* Ag2 Au3 Cu1 I8 (C2, #5): OFR2 near-Fermi-level density of states (DOS, window half-width ≈ 0.4 eV) 0.724 states/eV per atom
* enargite Cu3AsS4, Pt_As, 1 in 4: optPBE-vdW near-Fermi-level density of states (DOS, window half-width ≈ 0.4 eV) 0.338 states/eV per atom
* beta-MoGe2 (I4/mmm, #139), Pb_Mo, 6.25% Pb: LDA near-Fermi-level density of states (DOS, window half-width ≈ 0.4 eV) 0.298 states/eV per atom
* A15 Nb3Ir, Cr_Nb, 1 in 24: PBEsol near-Fermi-level density of states (DOS, window half-width ≈ 0.4 eV) 0.788 states/eV per atom, degree of spin polarisation around EF 2.29 %, largest atomic spin magnetic moment 1.114 μ_B